DFT results

| Formula | Space group | Theory | Result |
|---|---|---|---|
| FeCo4Pd3B8 | P1 | GGA-PBEsol | mean distance from Fe to its 7 nearest neighbours 2.141 Å |
| Ba2FeCu3Ga10 | Cm | GGA-PBEsol | mean distance from Fe to its 7 nearest neighbours 2.427 Å; mean distance from Cu to its 7 nearest neighbours 2.517 Å |